formula & case & method & remark & result \\
\hline
oxygen vacancy (V_O) in a-InGaZnO$_4$ & averaged over samples, E$_F$ at the CBM, relative to ½O$_2$ & r2SCAN meta-GGA & a learned potential made the glass; not checked against measurements & minimum formation energy among the sites for charge +2 1.94 eV; minimum formation energy among the sites for charge 0 2.78 eV \\
H interstitial in amorphous In-Ga-Zn-O (In:Ga:Zn = 3:2:1) & Δμ = 0 relative to ½H$_2$, E$_F$ = CBM, sample 2 with 174 atoms & r2SCAN meta-GGA & a learned potential made the glass; not checked against measurements; includes a lasting rearrangement of the glass & E$_{form}$ at the most stable site (OH beside 2 trapped e⁻, q = -1) -0.21 eV \\
an O vacancy in amorphous Ga2O3 & 180-atom sample no. 7, Fermi level at the conduction band minimum, against ½O2 & HISS & a learned potential made the glass; not checked against measurements & minimum formation energy among the sites for charge +2 4.49 eV \\
H interstitial in amorphous In-Ga-Zn-O (In:Ga:Zn = 10:1:1) & Δμ = 0 relative to ½H$_2$, E$_F$ = CBM, sample 2 with 177 atoms & HSE06 (relaxed in HSE06) & a learned potential made the glass; not checked against measurements; includes a lasting rearrangement of the glass & E$_{form}$ at the most stable site (OH beside 2 trapped e⁻, q = -1) 0.76 eV \\
oxygen vacancy (V_O) in a-In$_2$O$_3$ & Δμ = 0 relative to ½O$_2$, E$_F$ = CBM, sample 7 with 180 atoms & HISS & a learned potential made the glass; not checked against measurements & minimum formation energy among the sites for charge +2 2.08 eV; minimum formation energy among the sites for charge 0 2.38 eV \\
oxygen vacancy in amorphous indium–gallium–zinc oxide (In:Ga:Zn atomic ratio 1:1:4) & Δμ = 0 relative to ½O$_2$, E$_F$ = CBM, sample 2 with 156 atoms & HSE06 hybrid DFT & a learned potential made the glass; not checked against measurements & minimum formation energy among the sites for charge 0 2.72 eV \\
a-In-Ga-O (In:Ga = 1:2) containing an H_i defect & Δμ = 0 relative to ½H$_2$, E$_F$ = CBM, sample 4 with 180 atoms & HSE06 hybrid DFT & a learned potential made the glass; not checked against measurements; includes a lasting rearrangement of the glass & E$_{form}$ at the most stable site (OH beside 2 trapped e⁻, q = -1) -0.01 eV \\
H interstitial in amorphous In-Ga-Zn-O (In:Ga:Zn = 4:1:1) & Δμ = 0 relative to ½H$_2$, E$_F$ = CBM, sample 1 with 174 atoms & HSE06 hybrid DFT & a learned potential made the glass; not checked against measurements & minimum formation energy among the sites for charge +1 -1.66 eV; formation energy of the charge -1 defect at its most stable site, with only hydrides counted in the -1 state 1.09 eV \\
an O vacancy in amorphous In-Ga-Zn oxide (In:Ga:Zn = 3:1:1) & 168-atom sample no. 6, Fermi level at the conduction band minimum, against ½O2 & HSE06 hybrid DFT & a learned potential made the glass; not checked against measurements & minimum formation energy among the sites for charge +2 1.56 eV; minimum formation energy among the sites for charge 0 2.29 eV \\
oxygen vacancy (V_O) in amorphous indium zinc oxide with In:Zn = 1:5 & Δμ = 0 relative to ½O$_2$, E$_F$ = CBM, sample 1 with 150 atoms & HSE06 (relaxed in HSE06) & a learned potential made the glass; not checked against measurements; corrected for the glass's own relaxation & minimum formation energy among the sites for charge +2 1.86 eV \\
interstitial H in amorphous In-Ga-Zn oxide (In:Ga:Zn = 5:1:6) & 162-atom sample no. 1, Fermi level at the conduction band minimum, against ½H2 & HISS & a learned potential made the glass; not checked against measurements; the trap may ionise in a larger cell; includes a lasting rearrangement of the glass & E$_{form}$ at the most stable site (OH beside 2 trapped e⁻, q = -1) 0.43 eV \\
a-Ga-Zn-O (Ga:Zn = 1:1) containing an H_i defect & Δμ = 0 relative to ½H$_2$, E$_F$ = CBM, sample 7 with 162 atoms & HISS & a learned potential made the glass; not checked against measurements & minimum formation energy among the sites for charge +1 -0.04 eV; formation energy of the charge -1 defect at its most stable site, with only hydrides counted in the -1 state -0.37 eV; E$_{form}$ at the most stable site (OH beside 2 trapped e⁻, q = -1) 0.07 eV \\
H interstitial in amorphous In-Ga-Zn-O (In:Ga:Zn = 2:3:1) & Δμ = 0 relative to ½H$_2$, E$_F$ = CBM, sample 6 with 174 atoms & HISS & a learned potential made the glass; not checked against measurements & minimum formation energy among the sites for charge +1 -0.50 eV; formation energy of the charge -1 defect at its most stable site, with only hydrides counted in the -1 state -0.21 eV \\
oxygen vacancy (V_O) in amorphous indium gallium oxide with In:Ga = 1:5 & Δμ = 0 relative to ½O$_2$, E$_F$ = CBM, sample 4 with 180 atoms & HISS & a learned potential made the glass; not checked against measurements & minimum formation energy among the sites for charge 0 2.94 eV \\
a-In-Zn-O (In:Zn = 1:1) containing an H_i defect & averaged over samples, E$_F$ at the CBM, relative to ½H$_2$ & HSE06 (relaxed in HSE06) & a learned potential made the glass; not checked against measurements & minimum formation energy among the sites for charge +1 -1.35 eV; formation energy of the charge -1 defect at its most stable site, with only hydrides counted in the -1 state 0.81 eV \\
a-Ga-Zn-O (Ga:Zn = 5:1) containing an H_i defect & Δμ = 0 relative to ½H$_2$, E$_F$ = CBM, sample 6 with 174 atoms & DD-PBE0 & a learned potential made the glass; not checked against measurements; includes a lasting rearrangement of the glass & E$_{form}$ at the most stable site (OH beside 2 trapped e⁻, q = -1) -0.61 eV \\
oxygen vacancy (V_O) in amorphous indium zinc oxide with In:Zn = 5:1 & Δμ = 0 relative to ½O$_2$, E$_F$ = CBM, sample 4 with 174 atoms & HSE06 hybrid DFT & a learned potential made the glass; not checked against measurements & minimum formation energy among the sites for charge +2 1.03 eV; minimum formation energy among the sites for charge 0 2.13 eV \\
a-Ga-Zn-O (Ga:Zn = 2:1) containing an H_i defect & Δμ = 0 relative to ½H$_2$, E$_F$ = CBM, sample 5 with 168 atoms & HISS & a learned potential made the glass; not checked against measurements; includes a lasting rearrangement of the glass & E$_{form}$ at the most stable site (OH beside 2 trapped e⁻, q = -1) -0.99 eV \\
interstitial H in amorphous In-Ga-Zn oxide (In:Ga:Zn = 1:1:2) & 162-atom sample no. 3, Fermi level at the conduction band minimum, against ½H2 & DD-PBE0 & a learned potential made the glass; not checked against measurements & minimum formation energy among the sites for charge +1 -0.46 eV; formation energy of the charge -1 defect at its most stable site, with only hydrides counted in the -1 state 0.56 eV \\
H interstitial in amorphous In-Ga-Zn-O (In:Ga:Zn = 2:1:2) & Δμ = 0 relative to ½H$_2$, E$_F$ = CBM, sample 3 with 161 atoms & DD-PBE0 & a learned potential made the glass; not checked against measurements & minimum formation energy among the sites for charge +1 -0.79 eV; formation energy of the charge -1 defect at its most stable site, with only hydrides counted in the -1 state 0.64 eV; E$_{form}$ at the most stable site (OH beside 2 trapped e⁻, q = -1) 0.05 eV \\
oxygen vacancy (V_O) in amorphous indium gallium oxide with In:Ga = 3:1 & Δμ = 0 relative to ½O$_2$, E$_F$ = CBM, sample 6 with 180 atoms & DD-PBE0 & a learned potential made the glass; not checked against measurements & minimum formation energy among the sites for charge +2 2.14 eV; minimum formation energy among the sites for charge 0 2.21 eV \\
interstitial H in amorphous In-Ga-Zn oxide (In:Ga:Zn = 2:2:1) & 168-atom sample no. 2, Fermi level at the conduction band minimum, against ½H2 & HSE06 (relaxed in HSE06) & a learned potential made the glass; not checked against measurements & minimum formation energy among the sites for charge +1 -1.32 eV; formation energy of the charge -1 defect at its most stable site, with only hydrides counted in the -1 state 0.18 eV; E$_{form}$ at the most stable site (OH beside 2 trapped e⁻, q = -1) -0.10 eV \\
a-In-Zn-O (In:Zn = 2:1) containing an H_i defect & Δμ = 0 relative to ½H$_2$, E$_F$ = CBM, sample 7 with 168 atoms & r2SCAN meta-GGA & a learned potential made the glass; not checked against measurements; the trap may ionise in a larger cell; includes a lasting rearrangement of the glass & E$_{form}$ at the most stable site (OH beside 2 trapped e⁻, q = -1) 0.55 eV \\